Calculated properties

formula  symmetry  case  method  remark  result
amorphous HfO₂ film surface with an areal OH density of 6.7/nm²  -  reaction O-H* + Ru(EtCp)2 → O-Ru(EtCp)* + EtCpH (Ru(EtCp)2 = bis(ethylcyclopentadienyl)ruthenium) at a full inhibitor layer of aniline (bound by aniline + OH* → C6H6N* + H2O; 4.2 per nm²), 1.19 nm² slab cell, gas phase at 10 Pa  transition-state theory on HSE06-D3(BJ)//r2SCAN+rVV10  not checked against measurements; from a constrained structure, not a true saddle; one patch of a glass that a learned potential made; with estimated vibrations  Arrhenius activation energy for reaction from the adsorbed state (250 °C) 5.72 eV; log10 of the rate constant from the adsorbed state in s⁻¹ at 250 °C -42.6; log10 of the probability of reaction per gas-surface collision at 250 °C -53.9
amorphous InGaZnO4 of low density (5.53 g/cm³)  -  In atom (bonded to 5 O at 2.10 to 2.17 Å), defect-free, quenched sample 2  DFT (r2SCAN)  such values missed their lab check, which had only other elements; a learned potential made the glass; the sign means little, as η is near 1  nuclear quadrupole interaction constant C_Q(¹¹⁵In) 218 MHz; electric-field-gradient (EFG) asymmetry η 0.91
Sc in place of one Ni atom 4.2 Å below the Al/Ni-terminated NiAl(110) surface  -  -  rev-vdW-DF2  -  h_Sc above the clean-surface top atomic plane -4.01 Å; Sc offset from the lattice site 0.14 Å; nearest-neighbor Sc–Al distance 2.64 Å; nearest-neighbor Sc–Ni distance 2.73 Å; Sc Bader charge 1.11 e; maximum relaxation distance of any host atom 0.32 Å
β-Si₃N₄(0001) surface with OH and NH densities of 6.0 and 6.0 nm⁻², respectively  -  reaction OH* + EtOH → OEt* + H2O (EtOH = ethanol), in-plane cell area 1.50 nm²  r2SCAN+rVV10  this method missed its lab check on barriers; the slab has a lower form  E_TS − E_IS, with the adsorbed state as initial state (IS) 2.20 eV; ΔE_TS (vs. separated reactants) 1.41 eV
amorphous SiO2 with 4.1 OH per nm²  -  reaction O-H* + Mo(NtBu)2(NMe2)2 → O-Mo(NtBu)2(NMe2)* + HNMe2 (Mo(NtBu)2(NMe2)2 = bis(tert-butylimido)bis(dimethylamido)molybdenum) at a full inhibitor layer of trimethoxy(propyl)silane (bound by Si(nPr)(OMe)3 + H* → SiC5H13O2* + CH4O; 2.8 per nm²), less one molecule per cell,, 1.45 nm² cell  rev-vdW-DF2//r2SCAN+rVV10  not checked against measurements; one patch of a glass that a learned potential made; the slab has a lower form  ΔE_TS (vs. separated reactants) 0.01 eV; E_TS − E_IS, with the adsorbed state as initial state (IS) 0.86 eV; E(adsorbed products) − E(separated reactants) -0.51 eV; ΔE_rxn (separated reactants → separated products) 0.45 eV
Si DB backed by three N atoms near the interface of Si₃N₄ with the polar faces of GaN  -  5.1 Å into the amorphous Si3N4 from interface 2, the N face, (000-1), of GaN against Si3N4, total charge 0, reaction: Si-H → bare Si + H on a nearby anion  RPBE  one path at one site in one model; not checked against measurements  forward reaction barrier 1.84 eV; backward barrier 0.61 eV; E_FS − E_IS 1.23 eV
interstitial O in amorphous In-Ga-Zn oxide (In:Ga:Zn = 2:3:1)  -  at a site where it rests at charge 0 as a peroxide ion, with O bonded to Ga at 2.11 Å, In at 2.20 Å, In at 2.54 Å, and O bonded to Ga at 2.16 Å, In at 2.17 Å, In at 2.48 Å  DFT (r2SCAN)  a learned potential made the glass; not checked against measurements, and a related check on crystals missed; a single hole may be bound too weakly; one site in one model; includes a lasting rearrangement of the glass; a lower form of another sort isn't counted  effective correlation energy U -0.70 eV
Se on Ge's site in free-standing monolayer GeSe (puckered)  -  -  hybrid DFT (HSE06)  the same atoms are lower as another defect; not checked against measurements  formation energy when neutral (from solid Se and diamond-structure Ge) 1.18 eV; formation energy at q = 0 under germanium-rich conditions 1.54 eV; formation energy at q = 0 under selenium-rich conditions 0.82 eV
gas-phase reaction PdMe2(tmeda) → PdMe2 + tmeda  -  tmeda: tetramethylethylenediamine  r2SCAN-D4//PBE0-D3(BJ)  not checked against measurements  enthalpy of bond dissociation at 298 K 175.2 kJ mol⁻¹
hydroxylated MgO(111) surface (13.1 bridging OH per nm²) after adsorption of 8.7 HF per nm²  -  removal of one surface atom as MgF2(g), 0.92 nm² slab cell  r2SCAN+rVV10  not checked against measurements; a rebuilt layer, which a real surface needn't reach; an upper bound  energy of removal at the most favourable site found, using surface ligands where any are needed 7.39 eV
adsorbed Al atom (Al_ad) on free-standing monolayer 1T-SnSe₂  -  -  rev-vdW-DF2  a shallow level, mostly set by the cell's size; depends on the cell's size; such values missed their lab check  (+/0) donor level above the valence band 0.39 eV; donor ionization energy (+/0) 0.32 eV; ε(+1/0) vs. vacuum -5.79 eV
amorphous indium gallium zinc oxide with an atomic ratio of In:Ga:Zn = 3:1:2  -  O atom (bonded to 3 In; 3.51 Å from the defect) at interstitial H (charge -1; as a hydroxyl; nearest metals In at 2.7 Å, In at 2.8 Å, In at 2.8 Å, Ga at 2.9 Å and Zn at 3.3 Å)  DFT (r2SCAN)  such values missed their lab check; a learned potential made the glass; it may ionize in a larger cell; metals trap two of the electrons, and in HSE06 such forms are almost never as stable as charge +1  ¹⁷O C_Q 6.17 MHz; electric-field-gradient (EFG) asymmetry η 0.66
an isolated pair of neutral Na and Se atoms  -  lowest electronic state found, relative to the separate atoms  scalar-relativistic CCSD(T)  not checked against measurements  interatomic potential at 1.1 Å 39.57 eV; interatomic potential at 1.2 Å 26.80 eV; interatomic potential at 1.3 Å 18.50 eV; interatomic potential at 1.4 Å 12.76 eV; interatomic potential at 1.5 Å 8.595 eV; interatomic potential at 1.6 Å 5.506 eV
D022 Al3V  I4/mmm  r2SCAN structure  LAK + Boltzmann transport with a constant mean free path  the same calculation in r2SCAN missed its lab check; the mean Hall coefficient's sign depends on the scattering that is assumed  initial slope dρ_H/dB of the ordinary Hall resistivity for B ∥ a at 295 K (negative if electron-like) -4.89 ×10⁻¹⁰ m³/C; weak-field ordinary Hall constant at 295 K for a c-axis field (positive if hole-like) 46.9 ×10⁻¹⁰ m³/C; orientationally averaged weak-field ordinary Hall coefficient at 295 K 12.4 ×10⁻¹⁰ m³/C
uncovered (111) face of aluminum  -  surface Al atom (bonded to 9 Al, and to O of the adsorbate; 0.2 Å above the adsorbate-free surface's top heavy atom) beside the adsorbed product of the step MoO2Cl2 → MoO2Cl* + Cl*, 0.91 nm⁻² coverage  r2SCAN+rVV10  not fully relaxed in its magnetic state; the product may have lower forms  minimum bond distance r_min(Al–Al) 2.75 Å; maximum bond distance r_max(Al–Al) 3.02 Å; Al–O(ads) bond length 1.82 Å
bare Ru(0001)  -  reaction [C2H3O2]* + Ru(EtCp)(NC4H4) → EtCp* + [C2H3O2]Ru(NC4H4)* (Ru(EtCp)(NC4H4) = (ethylcyclopentadienyl)(pyrrolyl)ruthenium) at a full inhibitor layer of acetic acid (bound by AcOH → C2H3O2* + ½ H2; 7.6 per nm²), 1.57 nm² cell  optB88-vdW//r2SCAN+rVV10  not checked against measurements; from a constrained structure, not a true saddle  ΔE_TS (vs. separated reactants) 7.30 eV; E_TS − E_IS, with the adsorbed state as initial state (IS) 8.00 eV
amorphous HfO₂/amorphous SiO₂ heterostructure  -  Si atom (bonded to 3 O at 1.71 to 1.87 Å; 1.6 Å from the defect's centre; 2.1 Å into the amorphous SiO2 from the interface) at an O vacancy (charge -2; 3.1 Å into the amorphous SiO2 from the interface) in a stack  PBEsol ΔSCF on HSE06 geometries  atoms' shifts narrowly missed their lab check; one small model of the interface; the frozen core made Si's shifts 12% too large in test molecules  Si 2p BE shift (reference: mean peak position inside the amorphous SiO₂, defect absent) -2.71 eV; Si 2p ΔBE (initial-state part, ref. mean BE inside a-SiO₂ without the defect) -1.93 eV; final-state relaxation component of the silicon 2p photoemission shift from the average line inside the amorphous SiO₂ before the defect is introduced -0.78 eV
amorphous indium gallium zinc oxide with an atomic ratio of In:Ga:Zn = 2:1:1  -  Zn atom (bonded to 4 O; 3.79 Å from the defect) at an O vacancy (charge 0; the missing O was bonded to 1 Ga and 2 Zn; nearest metals Ga at 1.6 Å, Zn at 1.6 Å, Zn at 2.8 Å, Zn at 3.0 Å and Zn at 3.3 Å)  LAK on r2SCAN geometries  such values missed their lab check; a learned potential made the glass  zinc-67 quadrupolar coupling C_Q 20.8 MHz
Al on W's site in a stack of orthorhombic Hf0.5Zr0.5O2 between W(001) electrodes  -  outermost electrode layer at interface 1, site coordinated by 2 Hf + 8 W, 7.5×10¹³ cm⁻²  DFT (PBEsol)  one site in one model; another form of the defect shifts it differently; the oxide holds a little charge at the Fermi level; only its sign was checked against measurements  electron barrier shift (positive for an increase in effective work function) -0.08 eV
the reaction TaH3Cp2* + H* → TaH2Cp2* + H2* on Si-terminated TaSi2(10-12)  -  -  r2SCAN+rVV10//rev-vdW-DF2  the same calculation in rev-vdW-DF2 missed its lab check  activation energy relative to the separately adsorbed reactants 1.07 eV
adlayer of acac on Al-terminated θ-CuAl2(001)  -  1.46 nm² cell, acac: acetylacetonate  r2SCAN+rVV10//rev-vdW-DF2  not checked against measurements; the surface itself rearranges; may be too high, as it was run without spin  adlayer energy of formation normalized per adsorbate, 1.4 adsorbates per nm², reference gases CH₄, H₂O and H₂ 2.99 eV; adlayer energy of formation normalized per adsorbate, 2.7 adsorbates per nm², reference gases CH₄, H₂O and H₂ 3.00 eV; adlayer energy of formation normalized per adsorbate, 3.4 adsorbates per nm², reference gases CH₄, H₂O and H₂ 3.46 eV
gas-phase negative ion formation via e⁻ + ZrH₂F → ZrHF⁻ + H  -  -  CCSD(T)//ωB97X-D3(BJ)  not checked against measurements; spin-contaminated  thermochemical onset at 0 K 2.22 eV
amorphous indium gallium zinc oxide with an atomic ratio of In:Ga:Zn = 4:2:3  -  Ga atom (bonded to 4 O; 2.52 Å from the defect) at interstitial H (charge -1; as H on metal; nearest metals Zn at 1.7 Å, In at 2.0 Å, Ga at 2.5 Å, Zn at 3.0 Å and In at 3.1 Å)  LAK on r2SCAN geometries  such values missed their lab check; a learned potential made the glass; usually not the lowest form at this charge; includes a lasting rearrangement of the glass  ⁷¹Ga NMR quadrupolar coupling parameter C_Q -8.3 MHz
H2O adsorbed on bare Ni(100)  -  coverage 1.04 per nm², intact  rev-vdW-DF2  -  shortest bond from adsorbate O to surface Ni 2.23 Å